DFT results

chalcopyrite AgInS2 (I-42d) by PBEsol+D3 (remark: doubtful: it includes the strain energy of another functional's geometry) -> formation enthalpy -0.5 eV/atom
paraelectric CsH2O4P by PBE -> formation enthalpy -1.9 eV/atom [experiment: formation enthalpy -374 kcal/mol, or -2.027 eV/atom (298 K)]
AlGa2Se5TeTl3 (Cm) by revPBE+D3(BJ) (remark: doubtful: it includes the strain energy of another functional's geometry) -> formation enthalpy -0.3 eV/atom
As5In6Sb (P3m1) by PBE+D3(BJ) (remark: doubtful: it includes the strain energy of another functional's geometry) -> formation enthalpy -0.1 eV/atom
beta-Ge3N4 by PBE+D3 (remark: doubtful: it includes the strain energy of another functional's geometry) -> formation enthalpy -0.1 eV/atom [experiment: Ge3N4 (phase not stated): formation enthalpy -15.1 kcal/mol (298 K)]
AlCl6Cs2In (Fm-3m) by PBE -> formation enthalpy -1.6 eV/atom
GeIn2Te4 (R3m) by PET-OMat-S (machine-learned potential) (remark: doubtful: it includes the strain energy of another functional's geometry) -> formation enthalpy -0.2 eV/atom
Bi2GeS2Te2 (R3m), sheet, 1 ML by rVV10 -> formation enthalpy -0.2 eV/atom
rock-salt PbSe (Fm-3m) by SCAN (remark: doubtful: it includes the strain energy of another functional's geometry) -> formation enthalpy -0.6 eV/atom [experiment: formation enthalpy -102.9 kJ/mol (298 K)]
3R-NbSe2 by LDA (remark: doubtful: it includes the strain energy of another functional's geometry) -> formation enthalpy -0.9 eV/atom
Ba3Sr2Ta2Nb2O15 (P3m1) by r2SCAN -> formation enthalpy -3.3 eV/atom
In4Se3S, sheet by PBE -> formation enthalpy -0.5 eV/atom
MgCdZn4O6 (R3) by PBEsol -> formation enthalpy -1.6 eV/atom
CTaV (P3m1) by PBE (remark: doubtful: it includes the strain energy of another functional's geometry) -> formation enthalpy -0.5 eV/atom
MnP-type IrSi (Pnma) by PBE (remark: doubtful: it includes the strain energy of another functional's geometry) -> formation enthalpy -0.6 eV/atom [experiment: formation enthalpy -133.89 kJ/mol]
BrCl3N4Ti4 (Fmm2) by r²SCAN+D3(BJ) -> formation enthalpy -1.8 eV/atom